Computed values

We ran HSE06 on r2SCAN geometries on a Zn atom (bonded to 4 O; 3.57 Å from the defect) at an O vacancy (charge 0; the missing O was bonded to 1 Ga and 3 Zn; nearest metals Ga at 1.6 Å, Zn at 1.8 Å, Zn at 1.8 Å, Zn at 3.1 Å and Ga at 3.4 Å) in amorphous phase of InGaZnO4 (3 K/ps quench) (remark: such values missed their lab check; a learned potential made the glass; the sign means little, as η is near 1) and found that its ⁶⁷Zn quadrupolar coupling constant C_Q is 15.0 MHz.